tetragonal EuAgSeF(100) surface (P4/nmm), 10.2 Å thick | DFT-HSE06 (remark: doubtful) | electron affinity 2.82 eV
rhombohedral Cd3Zn2SeTe4(11-20) surface (R3m), 8.8 Å thick | SCAN+rVV10 | electron affinity 3.85 eV
monoclinic ZnBi2F8(010) surface (C2/m), 7.3 Å thick | DFT-HSE06 | electron affinity 2.66 eV
Mg5ZnO6 (P-4m2), (110) surface, 11.9 Å film | DFT-r2SCAN | electron affinity 2.86 eV
monoclinic HfSn4SSe9 (Cm), ultrathin sheet, thickness of 2 layers | rVV10 (remark: doubtful) | electron affinity 5.75 eV
tetragonal Cs2PbCl2At2(100) surface (I4/mmm), 8.5 Å thick | DFT (LDA) | electron affinity 3.24 eV
monoclinic Ga4SeS3 (C2/m), ultrathin sheet, thickness of 2 layers | PBEsol+D3(BJ) | electron affinity 3.95 eV
GeI2 (P-3m1), sheet, 1 layer | DFT-HSE06 | electron affinity 3.51 eV
monoclinic InGaAl2P2Sb2(010) surface (Cm), 6.2 Å thick | DFT-r2SCAN | electron affinity 4.38 eV
tetragonal AgCuIn2S4(100) surface (I-42m), 5.6 Å thick | vdW-DF3-opt2 | electron affinity 4.82 eV
orthorhombic Ba2HgSb2(100) surface (Cmc2_1), 9.7 Å thick | DFT-PBEsol | electron affinity 2.81 eV
orthorhombic Rb2PdF3Br(110) surface (Amm2), 9.0 Å thick | vdW-DF3-opt1 (remark: doubtful: the cells may differ in a second way, such as a distortion that only some of them made, so their differences needn't come from the stated change) | electron affinity 3.67 eV
monoclinic Ba4SbBr5(010) surface (C2/m), 7.4 Å thick | DFT-HSE06 | electron affinity 2.01 eV
monoclinic In3GaAl2N6(100) surface (C2), 5.0 Å thick | DFT-PBEsol | electron affinity 4.39 eV
monoclinic FeTa2O6(010) surface (C2/m), 7.5 Å thick | r²SCAN+rVV10 | electron affinity 3.00 eV
WReS4, ultrathin sheet | DFT-r2SCAN | electron affinity 5.77 eV
Lu4Hf3O12 (P-1), (110) surface, 7.8 Å film | HSE12s | electron affinity 1.87 eV
Tl2CO3 (C2/m), (001) surface, 6.4 Å film | DFT-HSE06 | electron affinity 2.03 eV
trigonal Ga4NP2As(11-20) surface (P3m1), 3.7 Å thick | DFT-PBEsol | electron affinity 3.43 eV
rhombohedral Hg2Zn3Se3Te2(11-20) surface (R3m), 8.5 Å thick | DFT-HSE06 | electron affinity 3.93 eV
MgCdZn3Te5 (Imm2), (100) surface, 8.8 Å film | WC | electron affinity 3.38 eV
monoclinic CuB2C8N8 (C2/m), ultrathin sheet, thickness of 2 layers | HSEsol | electron affinity 6.23 eV
In4P2AsSb (P3m1), (11-20) surface, 10.7 Å film | vdW-DF2 | electron affinity 4.57 eV
tetragonal La3Ta2N6(101) surface (I4/mmm), 7.9 Å thick | DFT-r2SCAN | electron affinity 2.31 eV